Crystal  Theory  Mo–C bond distance (reacting bond, first reactant) [Å]  First-reactant Mayer bond order for the Mo–C bond that undergoes reaction  q<sub>Hirshfeld</sub>(Mo) in the first reactant [e]  Bond distance d(Al–C) (reactant 2, reacting bond) [Å]  Mayer bond index for the Al-C bond that reacts in the second reactant  Al Hirshfeld charge (reactant 2) [e]
gas-phase ligand exchange Mo(CH2CHCH2)Cp(CO)2 + Al(C2H5)3 → Mo(C2H5)Cp(CO)2 + Al(CH2CHCH2)(C2H5)2  ωB97X-D3(BJ)  2.20  1.98  0.38  1.96  1.03  0.57